FeNiB2 (100) surface [Pmn2_1], thickness t = 6.1 Å by PBEsol (remark: doubtful) → near-Fermi-level density of states (DOS, window half-width ≈ 0.2 eV) 0.485 states/eV per atom
FeCo2NiB2 (110) surface [Fmm2], thickness t = 3.6 Å by BLYP → near-Fermi-level density of states (DOS, window half-width ≈ 0.2 eV) 0.957 states/eV per atom, spin polarization P close to the Fermi level -57.21 %, maximum spin magnetic moment on a single atom 2.708 μB
Hf2Au (110) surface [I4/mmm], thickness t = 11.3 Å by r²SCAN → near-Fermi-level density of states (DOS, window half-width ≈ 0.2 eV) 0.943 states/eV per atom
NiIn2 [I4/mcm], (101) surface, 4.2 Å film by PBE (remark: doubtful) → near-Fermi-level density of states (DOS, window half-width ≈ 0.2 eV) 0.870 states/eV per atom
MoReS2Se2 [Cm], nanosheet, 1 ML by PBEsol → near-Fermi-level density of states (DOS, window half-width ≈ 0.2 eV) 0.475 states/eV per atom
Pd2BiSb [P-6m2] by WC → near-Fermi-level density of states (DOS, window half-width ≈ 0.2 eV) 0.490 states/eV per atom, avg. Fermi velocity vF 7.794 10⁵ m/s
ZrTiSi4 (010) surface [P2_1/m], thickness t = 5.4 Å by optB88-vdW → near-Fermi-level density of states (DOS, window half-width ≈ 0.2 eV) 0.538 states/eV per atom
fcc palladium (111) surface, thickness t = 15.7 Å by LDA → near-Fermi-level density of states (DOS, window half-width ≈ 0.2 eV) 2.157 states/eV per atom
rock-salt hafnium mononitride (110) surface [Fm-3m], thickness t = 11.3 Å by r²SCAN → near-Fermi-level density of states (DOS, window half-width ≈ 0.2 eV) 0.434 states/eV per atom
L10 PdPt [P4/mmm] by rev-vdW-DF2 → near-Fermi-level density of states (DOS, window half-width ≈ 0.2 eV) 1.913 states/eV per atom, avg. Fermi velocity vF 3.221 10⁵ m/s
ZrSnS2Se2 [P2/m], nanosheet, N = 2 layers by PBE+rVV10L (remark: doubtful) → near-Fermi-level density of states (DOS, window half-width ≈ 0.2 eV) 0.141 states/eV per atom
LuYOsAg [F-43m] by PBEsol → near-Fermi-level density of states (DOS, window half-width ≈ 0.2 eV) 0.510 states/eV per atom, avg. Fermi velocity vF 6.071 10⁵ m/s, shear modulus (VRH average) 45.55 GPa, Young's modulus (Voigt–Reuss–Hill average) 121.0 GPa, elastic modulus C11 164.2 GPa, elastic modulus C12 93.29 GPa
TiPtCuAl3 (010) surface [Amm2], thickness t = 7.4 Å by PBE → near-Fermi-level density of states (DOS, window half-width ≈ 0.2 eV) 0.624 states/eV per atom
In2NAs [P3m1] by PBEsol → near-Fermi-level density of states (DOS, window half-width ≈ 0.2 eV) 0.193 states/eV per atom, avg. Fermi velocity vF 3.851 10⁵ m/s
orthorhombic zirconium ruthenium phosphide (010) surface, thickness t = 7.7 Å by vdW-DF-C09 → near-Fermi-level density of states (DOS, window half-width ≈ 0.2 eV) 0.701 states/eV per atom
CuZnS2 [Pmc2_1] by PW91 → near-Fermi-level density of states (DOS, window half-width ≈ 0.2 eV) 0.668 states/eV per atom